Computed values

| formula | space group | case | theory | remark | result |
|---|---|---|---|---|---|
| Hf at the Mo/TiN coincidence phase boundary, (110) plane of Mo against the Ti-terminated (111) plane of TiN | - | one solute atom per 0.98 nm², with TiN strained 0.2% and -2.7% to fit a 14:13 surface-cell match at 0.8° rotation | PBEsol | not checked against measurements; an idealized interface, with no sites tried inside the TiN | segregation energy from a substitutional site in bulk Mo (negative if bound) (most stable site) 0.14 eV |
| Ti5Si3 (pentatitanium trisilicide) | P63/mcm, #193 | vacancy-mediated migration of Be, replacing titanium, with a titanium-site vacancy as its partner | r²SCAN | this method missed its lab check; an upper bound | activation energy of diffusion at a fixed vacancy concentration 2.43 eV |
| A-lanthana | - | Co-on-La substitution (Co_La), charge 0, spin 2, about Cs symmetry, nucleus: La with 7 O at 2.36 to 2.73 Å, 3.96 Å from the atom with the most spin, mean of 2 alike | HSE06 | hardly checked against measurements for such a metal; the isotropic part lacks core polarization | isotropic ¹³⁹La hyperfine coupling a 4.76 MHz; axial ¹³⁹La hyperfine coupling b (A∥ = a + 2b) 0.93 MHz |
| CH3CH2I* → C2H5* + I* on EtCp-precovered Ir(111) (1.9 EtCp/nm²) | - | supercell area of 1.61 nm² | rev-vdW-DF2 | further bonds break past the saddle | C-I distance in the transition state (breaking bond) 2.66 Å; magnitude of the transition state's imaginary frequency (rigid slab) 122 cm-1; net Bader charge on the adsorbate in the transition state 0.07 e; zero-point correction to the forward barrier -0.13 eV |
| amorphous Ga-Zn oxide (Ga:Zn = 5:1) | - | O atom (neighbours Ga at 1.85 Å (which has 4 O), Ga at 1.87 Å (4 O), Ga at 1.91 Å (4 O)), defect-free, quenched sample 4, 1 eV broadening, energy scale calibrated to ZnO's measured peak | LAK with a full core hole on r²SCAN geometries | such values missed their lab check; a learned potential made the glass | onset of the O K-edge absorption (where the cross-section reaches 0.25 Mb) 533.16 eV; centroid of the O K-edge absorption (over 528 to 548 eV) 538.90 eV; peak energy of the O K-edge absorption (1st of 2 peaks) 534.7 eV; peak energy of the O K-edge absorption (2nd of 2 peaks) 547.2 eV |
| bare W(110) | - | surface W atom (bonded to 10 W, and to O of the adsorbate; 0.1 Å above the adsorbate-free surface's top heavy atom; one of 3 alike) beside reacted Si(nPr)(OMe)3 (split into C5H13O2Si (on W) and CH3O (on W)), coverage 0.67 per nm² | RPBE ΔSCF on r²SCAN+rVV10 geometries | its lab check passed, but had no case like this; other products may be lower | core-level W 4f7/2 binding energy (from the Fermi level, calibrated to one measured line) 31.42 eV; core-level W 4f7/2 binding-energy shift (relative to the substrate's own line) 0.03 eV |
| adsorbate-free Cu (111) facet | - | Br atom (bonded to 3 Cu of the surface; one of 3 alike) of reacted SbBr3 (split into Sb (on Cu) and 3 × Br (on Cu)), adsorbed at a surface density of 1.14 × 10¹⁴ per cm² | r²SCAN ΔSCF on r²SCAN+rVV10 geometries | its lab check passed, but had no case like this; other products may be lower | core-level Br 3d5/2 binding energy (from the Fermi level, calibrated to one measured line) 68.67 eV |
| wurtzite Zn0.67Mg0.33O(0001) film sandwiched between two W(110) electrodes under short-circuit boundary conditions | - | 8 cation planes thick, ordered alloy with zigzag chains of the rarer cation, bcc W strained to fit the film, single domain, at the interface that the polarization points away from | r²SCAN+rVV10 | not checked against measurements; the electrode is strained by up to 5.7%; an interface reacted | areal density of contacts from the film's Mg to the electrode's W 11.0 per nm²; shortest length of contacts from the film's Mg to the electrode's W 2.84 Å; mean length of contacts from the film's Mg to the electrode's W 3.22 Å |
| SiHCl2(ads) on TaSi2(10-12) (Si-term., 7.9 CH3/nm² preadsorbed) | - | supercell area of 1.53 nm² | rev-vdW-DF2 | the surface itself rearranges; the layer rearranges into a higher form than its reference, and a lower one may exist; an adsorbed state may be short-lived; the layer has a lower arrangement that the search missed | shortest bond from adsorbate Si to surface Si 2.63 Å; shortest bond from adsorbate Si to surface Ta 2.66 Å; shortest bond from adsorbate H to surface Ta 1.89 Å; longest Cl-Si bond length within the adsorbate 2.18 Å; Si-H bond length within the adsorbate 1.68 Å |
| sphalerite (zinc sulphide) | - | B interstitial migration, path: the lowest for long-range travel, charge +3 | HSE06 | a rival form or path lies close; not checked against measurements | migration volume (positive if pressure raises the barrier) -8.6 Å³; slope of the migration barrier with tensile biaxial strain in the (001) plane (minimum over orientations) 22 meV/%; slope of the migration barrier with tensile biaxial strain in the (001) plane (maximum over orientations) 38 meV/%; slope of the migration barrier with tensile strain under uniaxial stress along [110] (minimum over orientations) -20 meV/%; slope of the migration barrier with tensile strain under uniaxial stress along [110] (maximum over orientations) 43 meV/% |
| exchange reaction TaH2(CH3)Cl2(g) + SiH4(g) → TaH3Cl2(g) + SiH3CH3(g) | - | - | transition-state theory with Eckart tunneling on PW6B95-D3(BJ)//ωB97X-D3(BJ) | not checked against measurements | log10 of the rate constant in cm³ molecule⁻¹ s⁻¹ (100 °C, high-pressure limit) -25.5; log10 of the rate constant in cm³ molecule⁻¹ s⁻¹ (200 °C, high-pressure limit) -23.1; log10 of the rate constant in cm³ molecule⁻¹ s⁻¹ (300 °C, high-pressure limit) -21.5; log10 of the rate constant in cm³ molecule⁻¹ s⁻¹ (400 °C, high-pressure limit) -20.3 |
| aqueous Si-N scission of SiH(OH)2-NHSiH3 (SiN cluster model) by 2 HF | - | 3 more waters included explicitly, 1 mol dm⁻³ etchant with its components already associated, proceeds associatively | DLPNO-CCSD(T)/CBS//B3LYP-D4 plus ωB97M-V/SMD solvation | this method missed its lab check; in ωB97M-V/SMD it lies below a neighboring minimum, so is no barrier from that side | Gibbs energy of the second transition state relative to the separated reactants (Si-N breaks, 25 °C) -11.9 kJ/mol |